Computed values

LaFe4Sb12 in Im-3, Ru substituting for Fe, 25% Ru; PW91; net spin moment of the cell 0.566 μB; largest spin moment on one atom 0.218 μB
Ga4SbAs3 in P-43m, neutral V_As defect, 32-atom supercell, elemental reference states; MACE-MPA-0 (machine-learned potential); formation energy 2.2 eV